First-principles data

| Crystal | Symmetry | Functional | Result |
|---|---|---|---|
| Li3Sc3Pt2Sn3 | P3m1 | r²SCAN | net spin moment 0.0 Bohr magnetons per atom |
| CoLi2Cl4 | Cmmm, no. 65 | PBEsol+DMFT at 600 K | relative DMFT spectral weight of the magnetic ions at the poorer gap edge (taken as 0 for no gap or a gap set by a wide band) 53 %; average long-lived magnetic moment of the Co atoms from DMFT 2.9 μB |